Simulation summary

| Compound | System | Theory | Remark | Result |
|---|---|---|---|---|
| α-quartz SiO2(10-10) with 7.6 vicinal silanols per nm² | etch step (*O)3Si(OH) + H2O(g) + H2O(g) → (*O)2Si(OH)2 + *OH + H2O(g) (H2O breaking the Si-O back bond, with a second H2O as the proton's relay), 1.31 nm² cell | RPBE//r2SCAN+rVV10 | r2SCAN+rVV10 missed its lab check on barriers; a lower path may exist | activation barrier (from the adsorbed state) 3.01 eV; transition-state energy (relative to the separated reactants) 2.53 eV; reverse barrier (from the adsorbed products) 0.33 eV |
| clean In0.5Ga0.5As(110) | etch step *GaBr + HBr(g) → *GaBr-Br + H (on 1 As), where Br is shared with Ga (HBr splitting its H-Br bond; once the site has reacted with 1 HBr), 1.46 nm² cell | HSE06-D3(BJ)//r2SCAN+rVV10 | not checked against measurements; a barrierless path may exist; a higher saddle may lie on the way; the alloy is an ordered stand-in; the molecule first splits at other atoms; the saddle covers only a later part of the step | activation barrier (from the start of the path) 1.05 eV; transition-state energy (relative to the separated reactants) -0.51 eV |
| β-Si3N4(0001) surface with 6.0 NH2/nm² and 6.0 NH/nm² | reaction N-SiH2(NHtBu)* + H → N-SiH(NHtBu)* + H2 (hydrogen abstraction by a radical; following N-H* + SiH2(NHtBu)2 → N-SiH2(NHtBu)* + tBuNH2; the grafted Si is bonded to one NH of the surface), 1.50 nm² cell | RPBE//r2SCAN+rVV10 | not checked against measurements | activation barrier (from the adsorbed state) -0.01 eV; transition-state energy (relative to the separated reactants) 0.10 eV; reverse barrier (from the adsorbed products) 0.82 eV; overall barrier (largest rise from any state to a later one, desorption included) 0.11 eV |
| (100) face of β-ZrF4 | ligand transfer F* + SiCl4 → Cl* + SiFCl3, which hands Cl to a top Zr atom (originally bonded to 6 F; already with 1 Cl in place of as many F), 1.54 nm² cell | HSE06-D3(BJ)//r2SCAN+rVV10 | r2SCAN+rVV10 missed its lab check on barriers | activation barrier (from the adsorbed state) 0.89 eV; transition-state energy (relative to the separated reactants) 0.32 eV; reverse barrier (from the adsorbed products) 0.77 eV; overall barrier (largest rise from any state to a later one, desorption included) 0.89 eV |